Simulation summary

r2SCAN+D3(BJ) gives monoclinic CdZnCl2Br2 (Cm) a CBM effective mass of 0.33 m_e.

PBEsol gives a (110) film of ScVSi4 (about 8 Å thick (on the ordered crystal's own axes)) a density of states within about 0.2 eV of the Fermi energy of 0.662 states/eV per atom.